Computed values

InGaZnO4 (amorphous), O atom (bonded to 2 In, 1 Ga and 1 Zn at 1.85 to 2.55 Å), defect-free, melt-quenched sample 3 by r²SCAN with semicore states (remark: such values missed their lab check; a learned potential made the glass) => quadrupole coupling C_Q of ¹⁷O 2.85 MHz
amorphous oxide with a metal composition of In:Ga:Zn = 1:3:6, O atom (neighbours Ga at 1.82 Å (which has 4 O), Zn at 1.98 Å (4 O), Zn at 2.16 Å (4 O), Zn at 2.19 Å (5 O); 2.8 Å from the defect) at an O vacancy holding one H (charge +1; as H on metal; the missing O was bonded to 2 Ga and 2 Zn; nearest metals Ga at 1.9 Å, Zn at 2.1 Å, Zn at 2.5 Å, Ga at 3.0 Å and Zn at 3.1 Å) by HSE06 on r²SCAN geometries (remark: such values missed their lab check; a learned potential made the glass; the sign means little, as η is near 1) => quadrupole coupling C_Q of ¹⁷O -3.12 MHz, field-gradient asymmetry η 0.98